First-principles data

| crystal | system | theory | remark | energy of molecular adsorption, with negative values meaning bound [eV] |
|---|---|---|---|---|
| TiN(111), with a full layer of O in the places of the next N, and H on one O in three | Mo(C6H6)2 adsorbed, 0.93 nm² cell | RPBE//r2SCAN+rVV10 | not checked against measurements; a structure isn't fully relaxed | 0.12 |
| α-cristobalite SiO2(101) with 4.9 OCH3 per nm² | MoOCl4 adsorbed, 1.63 nm² cell | rev-vdW-DF2//r2SCAN+rVV10 | not checked against measurements | -0.50 |
| clean W(110) | bis(ethylcyclopentadienyl)ruthenium adsorbed on a full inhibitor layer of aniline (bound by aniline → C6H6N* + ½ H2; 2.7 per nm²), 1.48 nm² cell | rev-vdW-DF2//r2SCAN+rVV10 | not checked against measurements | -0.87 |
| pristine C54-TiSi2(001) | H2 adsorbed on a full inhibitor layer of pyridine (bound by pyridine → C5H4N* + H*; 3.8 per nm²), 1.57 nm² cell | rev-vdW-DF2//r2SCAN+rVV10 | r2SCAN+rVV10 missed its lab check on layers' densities and losses; the slab has a lower form | -0.14 |